DFT results

Calculations on Sc4NiRh2 in R-3m with r²SCAN yield an interband imaginary permittivity ε″ at 0.5 eV of 36, an interband imaginary permittivity ε″ at 0.75 eV of 32, an interband imaginary permittivity ε″ at 1 eV of 36, an interband imaginary permittivity ε″ at 1.25 eV of 28, an interband imaginary permittivity ε″ at 1.5 eV of 23 and an interband imaginary permittivity ε″ at 2 eV of 13.
With r²SCAN, we obtain for Nb2Lu2O7 in Fd-3m, No. 227 an interband imaginary permittivity ε″ at 3 eV of 0.38 and an interband imaginary permittivity ε″ at 5 eV of 4.5.
With r²SCAN, we obtain for Al8Cu4Tm in I4/mmm, No. 139 an interband imaginary permittivity ε″ at 3 eV of 21 and an interband imaginary permittivity ε″ at 5 eV of 6.3.
Calculations on Ba2Au3Al4Ge in P-4m2 with r²SCAN yield an interband imaginary permittivity ε″ at 0.5 eV of 90, an interband imaginary permittivity ε″ at 0.75 eV of 54, an interband imaginary permittivity ε″ at 1 eV of 36, an interband imaginary permittivity ε″ at 1.25 eV of 26, an interband imaginary permittivity ε″ at 1.5 eV of 21 and an interband imaginary permittivity ε″ at 2 eV of 17.
With r²SCAN, we obtain for Sn2RuSr in P2_1/m, No. 11 an interband imaginary permittivity ε″ at 3 eV of 8.8 and an interband imaginary permittivity ε″ at 5 eV of 6.5.
With r²SCAN, we obtain for SrRhPtGe2 in P4/nmm an interband imaginary permittivity ε″ at 0.5 eV of 33, an interband imaginary permittivity ε″ at 0.75 eV of 48, an interband imaginary permittivity ε″ at 1 eV of 40, an interband imaginary permittivity ε″ at 1.25 eV of 28, an interband imaginary permittivity ε″ at 1.5 eV of 29 and an interband imaginary permittivity ε″ at 2 eV of 18.
With r2SCAN+rVV10, we obtain for SnGaCu2Te4 in I-42m, No. 121 an interband imaginary permittivity ε″ at 0.5 eV of 0.13, an interband imaginary permittivity ε″ at 0.75 eV of 1.7, an interband imaginary permittivity ε″ at 1 eV of 5.5, an interband imaginary permittivity ε″ at 1.25 eV of 11, an interband imaginary permittivity ε″ at 1.5 eV of 4.7 and an interband imaginary permittivity ε″ at 2 eV of 8.2.
Calculations on Hf3Ga3Al in Cmcm with r²SCAN yield an interband imaginary permittivity ε″ at 3 eV of 13 and an interband imaginary permittivity ε″ at 5 eV of 12.
Calculations on Ir4Rh5 in I4/mmm, No. 139 with r²SCAN yield an interband imaginary permittivity ε″ at 3 eV of 16 and an interband imaginary permittivity ε″ at 5 eV of 3.9.
Calculations on GaSr4Sb4 in P4_2/nmc, No. 137 with r2SCAN+rVV10 yield an interband imaginary permittivity ε″ at 0.5 eV of 21, an interband imaginary permittivity ε″ at 0.75 eV of 7.5, an interband imaginary permittivity ε″ at 1 eV of 4.9, an interband imaginary permittivity ε″ at 1.25 eV of 1.6, an interband imaginary permittivity ε″ at 1.5 eV of 3.0 and an interband imaginary permittivity ε″ at 2 eV of 4.3.
Calculations on Ni3Y4Si in Pmm2, No. 25 with r²SCAN yield an interband imaginary permittivity ε″ at 3 eV of 10 and an interband imaginary permittivity ε″ at 5 eV of 5.9.
With r²SCAN, we obtain for Zn5RhNi2Mg2 in P4/mbm, No. 127 an interband imaginary permittivity ε″ at 3 eV of 18 and an interband imaginary permittivity ε″ at 5 eV of 6.5.
With r²SCAN, we obtain for Cu2P in Fm-3m, No. 225 an interband imaginary permittivity ε″ at 3 eV of 1.8 and an interband imaginary permittivity ε″ at 5 eV of 9.5.
Calculations on MoVTi2 in Fm-3m, No. 225 with r²SCAN yield an interband imaginary permittivity ε″ at 0.5 eV of 66, an interband imaginary permittivity ε″ at 0.75 eV of 35, an interband imaginary permittivity ε″ at 1 eV of 41, an interband imaginary permittivity ε″ at 1.25 eV of 31, an interband imaginary permittivity ε″ at 1.5 eV of 27 and an interband imaginary permittivity ε″ at 2 eV of 20.
With r²SCAN, we obtain for BaMgZn2Al in I-4m2 an interband imaginary permittivity ε″ at 3 eV of 11 and an interband imaginary permittivity ε″ at 5 eV of 3.9.
With r²SCAN, we obtain for Cu5Zn7Ga in Imm2 an interband imaginary permittivity ε″ at 3 eV of 8.2 and an interband imaginary permittivity ε″ at 5 eV of 4.9.
Calculations on Zn4Mg5Ca2 in Immm, No. 71 with r²SCAN yield an interband imaginary permittivity ε″ at 0.5 eV of 116, an interband imaginary permittivity ε″ at 0.75 eV of 85, an interband imaginary permittivity ε″ at 1 eV of 61, an interband imaginary permittivity ε″ at 1.25 eV of 42, an interband imaginary permittivity ε″ at 1.5 eV of 26 and an interband imaginary permittivity ε″ at 2 eV of 15.
Calculations on Y6SiS5 in C2/m, No. 12 with r²SCAN yield an interband imaginary permittivity ε″ at 3 eV of 4.7 and an interband imaginary permittivity ε″ at 5 eV of 4.5.
With r²SCAN, we obtain for MgZn2-type Fe2Sc an interband imaginary permittivity ε″ at 0.5 eV of 47, an interband imaginary permittivity ε″ at 0.75 eV of 48, an interband imaginary permittivity ε″ at 1 eV of 45, an interband imaginary permittivity ε″ at 1.25 eV of 30, an interband imaginary permittivity ε″ at 1.5 eV of 27 and an interband imaginary permittivity ε″ at 2 eV of 24.
Calculations on Y4AsPTe2 in P2/m, No. 10 with r2SCAN+rVV10 yield an interband imaginary permittivity ε″ at 3 eV of 6.9 and an interband imaginary permittivity ε″ at 5 eV of 10.
With r2SCAN+rVV10, we obtain for BiSn2Au in Cmcm, No. 63 an interband imaginary permittivity ε″ at 0.5 eV of 95, an interband imaginary permittivity ε″ at 0.75 eV of 69, an interband imaginary permittivity ε″ at 1 eV of 51, an interband imaginary permittivity ε″ at 1.25 eV of 46, an interband imaginary permittivity ε″ at 1.5 eV of 38 and an interband imaginary permittivity ε″ at 2 eV of 27.
Calculations on Pt3Y8Se4S in R-3m, No. 166 with r²SCAN yield an interband imaginary permittivity ε″ at 0.5 eV of 54, an interband imaginary permittivity ε″ at 0.75 eV of 23, an interband imaginary permittivity ε″ at 1 eV of 12, an interband imaginary permittivity ε″ at 1.25 eV of 8.4, an interband imaginary permittivity ε″ at 1.5 eV of 6.0 and an interband imaginary permittivity ε″ at 2 eV of 4.1.
With r²SCAN, we obtain for In4Pt3Pd in R3, No. 146 an interband imaginary permittivity ε″ at 3 eV of 13 and an interband imaginary permittivity ε″ at 5 eV of 7.5.
With r²SCAN, we obtain for Mg6Sb2N in Fm-3m, No. 225 an interband imaginary permittivity ε″ at 0.5 eV of 42, an interband imaginary permittivity ε″ at 0.75 eV of 16, an interband imaginary permittivity ε″ at 1 eV of 15, an interband imaginary permittivity ε″ at 1.25 eV of 8.7, an interband imaginary permittivity ε″ at 1.5 eV of 6.1 and an interband imaginary permittivity ε″ at 2 eV of 21.